Task: estimate the r2SCAN+U result for In3CrO6 (R3, No. 146).
Answer: holes' least distance to the next band, among the states near their edge 0.07 eV, hole mass in the lightest direction 3.99 mₑ, hole mass in the heaviest direction 24.72 mₑ, holes' distance to the next band at their edge 0.27 eV, distance from the electrons' edge to the other spin's 0.07 eV and distance from the holes' edge to the other spin's 0.98 eV

Task: estimate the r2SCAN+U result for Sr2CrSbO6 (C2/m, No. 12).
Answer: holes' least distance to the next band, among the states near their edge 0.19 eV, hole mass in the lightest direction 2.21 mₑ, hole mass in the heaviest direction 4.53 mₑ and holes' distance to the next band at their edge 0.30 eV

Q: What does r2SCAN+D4 give for Hg2SO4 (P2/c)?
A: The holes' least distance to the next band, among the states near their edge is 0.60 eV, the hole mass in the lightest direction is 0.32 mₑ, the hole mass in the heaviest direction is 1.20 mₑ and the holes' distance to the next band at their edge is 0.72 eV.

Task: estimate the r2SCAN+D4 result for cuprous iodide-IV.
Answer: holes' least distance to the next band, among the states near their edge 0.00 eV, hole mass in the lightest direction 1.14 mₑ, hole mass in the heaviest direction 2.95 mₑ, holes' distance to the next band at their edge 0.00 eV and mean electron mass within the layers 0.30 mₑ
Experiment gives CuI (F-43m) a hole mass of 1.4 m_e (from emission band temperature shift, exciton-electron collision emission).

Task: estimate the r2SCAN+U+rVV10 result for Ag2MnCl4 (Cmmm, No. 65).
Answer: holes' least distance to the next band, among the states near their edge 0.00 eV, hole mass in the lightest direction 0.69 mₑ, hole mass in the heaviest direction 0.88 mₑ and holes' distance to the next band at their edge 0.04 eV

Q: What does r2SCAN+D4 give for AgCuI2 (P-4m2, No. 115)?
A: The holes' least distance to the next band, among the states near their edge is 0.00 eV, the hole mass in the lightest direction is 0.88 mₑ, the hole mass in the heaviest direction is 0.97 mₑ, the holes' distance to the next band at their edge is 0.00 eV, the greatest mass of either carrier in any direction is 0.97 mₑ and the greater of the two carriers' density-of-states masses is 1.84 mₑ.

Q: What does r2SCAN+D4 give for AsTeI (P3m1, No. 156)?
A: The holes' least distance to the next band, among the states near their edge is 0.59 eV, the hole mass in the lightest direction is 0.52 mₑ, the hole mass in the heaviest direction is 1.05 mₑ, the holes' distance to the next band at their edge is 0.72 eV and the mean mass of the heavier carrier is 0.62 mₑ.

Task: estimate the r2SCAN+D4 result for CdCl2-type cadmium(II) bromide (R-3m, No. 166).
Answer: holes' least distance to the next band, among the states near their edge 0.00 eV, hole mass in the lightest direction 1.00 mₑ, hole mass in the heaviest direction 1.99 mₑ, holes' distance to the next band at their edge 0.75 eV and mean electron mass within the layers 0.30 mₑ

Task: estimate the r2SCAN+D4 result for GaGeTe (R-3m).
Answer: holes' least distance to the next band, among the states near their edge 0.65 eV, hole mass in the lightest direction 0.10 mₑ, hole mass in the heaviest direction 0.80 mₑ, holes' distance to the next band at their edge 0.74 eV, mean mass of the heavier carrier 0.24 mₑ and contrast between the electrons' and the holes' directions 12.7

Q: What does r2SCAN+D4 give for ZrGeTe4 (Cmc21, No. 36)?
A: The holes' least distance to the next band, among the states near their edge is 0.14 eV, the hole mass in the lightest direction is 0.32 mₑ, the hole mass in the heaviest direction is 0.86 mₑ, the holes' distance to the next band at their edge is 0.24 eV, the ratio of the heaviest to the lightest electron mass within the layers is 1.4 and the electron mass in the lightest direction within the layers is 0.34 mₑ.

Task: estimate the r2SCAN+D4 result for zinc-blende cadmium(II) selenide (F-43m, No. 216).
Answer: holes' least distance to the next band, among the states near their edge 0.00 eV, hole mass in the lightest direction 0.76 mₑ, hole mass in the heaviest direction 0.76 mₑ and holes' distance to the next band at their edge 0.00 eV
In the lab, CdSe (P63mc) shows a hole mass of 0.6 m_e (density-of-states).

Task: estimate the r2SCAN+U+rVV10 result for HgMnBr4 (R-3m, No. 166).
Answer: holes' least distance to the next band, among the states near their edge 0.00 eV, hole mass in the lightest direction 1.68 mₑ, hole mass in the heaviest direction 10.7 mₑ and holes' distance to the next band at their edge 0.00 eV